Simulation summary

We ran DFT (r2SCAN) on the Ta adatom on Al/Ta-terminated D022 Al3Ta(112) (ideal bulk-truncated surface) (remark: this method missed its lab check on pure metals' adatoms; its lowest form is Ta on Al's site plus Al adatom; a lower path may exist; uses lower magnetic states in which it wasn't relaxed) and found that its E_saddle (⊥ [11-1], relative to the unreconstructed defect) is 0.52 eV.